crystal; case; theory; remark; penetration of the Fermi level into the conduction band of the impurity-free host with as many electrons in a uniform positive background [eV]
heavily antimony-doped 4H-SiC (P6_3mc) with 1.56% carbon-site substitution (7.6×10²⁰ cm⁻³); periodic array of neutral dopants, site beside 4 Si (hexagonal), at the undoped r2SCAN lattice, site symmetry 3m, no spin-orbit coupling; r²SCAN; "not checked against measurements; another form is close in energy, and other methods may prefer it"; 0.290